compound; symmetry; functional; theoretical bandgap [eV]
CaMgNi2P2; #164; HSEsol; 0.00